Computed values

Rb$_2$LiCrI$_6$ (P$\bar{3}$m1) | DFT-PBEsol (remark: without LO-TO splitting) | ω$_{max}$(Γ): 275 cm⁻¹
YPd2Si (Pnma), (100) surface, 7.3 Å film | hybrid DFT (HSE06) | average DOS within approximately ±0.2 eV of the Fermi level: 0.640 states/eV per atom